Computed values

According to DFT-PBEsol, tetragonal CoAuSn4 in P4/mmm (remark: without LO-TO splitting) has a maximum zone-center phonon frequency (no LO-TO splitting) of 174 cm^-1.

According to SevenNet-0 (machine-learned potential), hexagonal Y3NiIn3Sn2 in P-62m (remark: without LO-TO splitting) has a maximum zone-center phonon frequency (no LO-TO splitting) of 133 cm^-1.

According to DFT-PBEsol, orthorhombic HgZn2S3 in Fdd2 (remark: without LO-TO splitting) has a maximum zone-center phonon frequency (no LO-TO splitting) of 331 cm^-1.

According to DFT-PBEsol, rhombohedral ordered In0.6Ga0.4P0.4Sb0.6 in R3m (remark: without LO-TO splitting) has a maximum zone-center phonon frequency (no LO-TO splitting) of 311 cm^-1.

According to DFT-PBEsol, cubic CaInF6 in Fm-3m (remark: without LO-TO splitting) has a maximum zone-center phonon frequency (no LO-TO splitting) of 526 cm^-1.

At the PET-OMat-S (machine-learned potential) level, Ti5VRh6 in Immm (remark: without LO-TO splitting) shows a maximum zone-center phonon frequency (no LO-TO splitting) of 292 cm^-1.

At the DFT-PBEsol level, tetragonal ordered TlBr0.8I0.2 in I4/mmm (remark: without LO-TO splitting) shows a maximum zone-center phonon frequency (no LO-TO splitting) of 99 cm^-1.

At the MACE-MPA-0 (machine-learned potential) level, orthorhombic V2Ni3 in Cmcm (remark: without LO-TO splitting) shows a maximum zone-center phonon frequency (no LO-TO splitting) of 220 cm^-1.

According to PET-OMat-S (machine-learned potential), AgCdAlTe3 in Cm (remark: without LO-TO splitting) has a maximum zone-center phonon frequency (no LO-TO splitting) of 314 cm^-1.

At the MACE-MPA-0 (machine-learned potential) level, La3Pd2CuAl3 in P-62m (remark: without LO-TO splitting) shows a maximum zone-center phonon frequency (no LO-TO splitting) of 221 cm^-1.

According to DFT-PBEsol, rhombohedral PbCdSTe in R3m (remark: without LO-TO splitting) has a maximum zone-center phonon frequency (no LO-TO splitting) of 179 cm^-1.

At the PET-OMAD-S (machine-learned potential) level, trigonal Sr2Ag6In in P-3m1 (remark: without LO-TO splitting) shows a maximum zone-center phonon frequency (no LO-TO splitting) of 164 cm^-1.